Pb2TeO5 (space group #15) was studied in r²SCAN+rVV10, where its net magnetization equals 0.00 μB/atom. LiAgGa2Se4 (space group I-4) was studied in r²SCAN+rVV10, where its net magnetization equals 0.00 μB/atom. Within r²SCAN, LaPd2GeSb (space group #129) is found to have a net magnetization of 0.00 μB/atom. Within r²SCAN+rVV10, Cs2SiI6 (space group #225) is found to have a net magnetization of 0.00 μB/atom. MgSb2O6 (space group #60) was studied in HSE06, where its net magnetization equals 0.00 μB/atom. Within HSE06, Sr3AlAs3 (space group Cmce) is found to have a net magnetization of 0.00 μB/atom. Within HSE06, LiSrAs (space group #62) is found to have a net magnetization of 0.00 μB/atom. Within r²SCAN, Ba5Ru2O9(O2) (space group #15) is found to have a net magnetization of 0.00 μB/atom. Within r²SCAN, MgAs2 (space group #33) is found to have a net magnetization of 0.00 μB/atom. GaAlSb2 (space group #115) was studied in r²SCAN+rVV10, where its net magnetization equals 0.00 μB/atom. Within r²SCAN+rVV10, SbAsSe3 (space group #62) is found to have a net magnetization of 0.00 μB/atom. NaSi (space group #15) was studied in r²SCAN+rVV10, where its net magnetization equals 0.00 μB/atom. Within r²SCAN+U, FeTiSbO6 (space group #102) is found to have a net magnetization of 0.00 μB/atom. Within r²SCAN+rVV10, S (space group #148) is found to have a net magnetization of 0.00 μB/atom. Within r²SCAN+U, Ba4Mo3O10 (space group #139) is found to have a net magnetization of 0.00 μB/atom. Within r²SCAN, YbPdIn (space group #189) is found to have a net magnetization of 0.00 μB/atom.